| compound | space group | theory | result |
|---|---|---|---|
| HfZrO₄ | I4₁/a | TPSS | computed band gap 4.43 eV |
| TiSiO₄ | Cmmm | LDA | computed minimum vertical band gap 1.038 eV |